Cs2Ag3H5 in C2/m by r²SCAN => average Ag-site bond length (first coordination sphere) 2.290 Å
C2H3AgClN in P21/m by r2SCAN+D3(BJ) => average Ag-site bond length (first coordination sphere) 2.031 Å
TaNbWAg3 in Pm by r²SCAN => average Ag-site bond length (first coordination sphere) 2.992 Å